First-principles data

Formula	Symmetry	System	Functional	γ_surf [J m⁻²]
Ti5Ni7 intermetallic	P-3m1	(10-10) facet, t_film = 8.2 Å	PET-OMat-S (machine-learned potential)	2.07